hcp Pt, +4.5% biaxial strain in (0001), no Poisson relaxation | MACE-MPA-0 (machine-learned potential) (remark: without LO-TO splitting) | highest-frequency Γ mode without LO–TO splitting 115 1/cm
hexagonal WC in P-6m2, #187, shear strain of +1.2% between the [1-100] and [11-20] directions | r²SCAN (remark: without LO-TO splitting) | highest-frequency Γ mode without LO–TO splitting 622 1/cm
ScPbSe2I in I-4m2, #119 | PBEsol (remark: without LO-TO splitting) | highest-frequency Γ mode without LO–TO splitting 245 1/cm
HfGe in F-43m | PET-OMAD-S (machine-learned potential) (remark: without LO-TO splitting) | highest-frequency Γ mode without LO–TO splitting 210 1/cm